Computed values

| Formula | Case | Theory | Remark | Gibbs energy of the reactant complex relative to the separated reactants (25 °C) [kJ/mol] | Gibbs energy of the intermediate relative to the separated reactants (adduct, 25 °C) [kJ/mol] | Gibbs energy of the product complex relative to the separated reactants (25 °C) [kJ/mol] |
|---|---|---|---|---|---|---|
| reaction Si(OH)₂F-OH + F⁻ (Si–O cleavage, aq) | extra explicit waters: 3, etchant: 1 M, mechanism: associative | ωB97M-V/SMD//B3LYP-D4 | this method missed its lab check | 4.4 | 0.5 | 20.1 |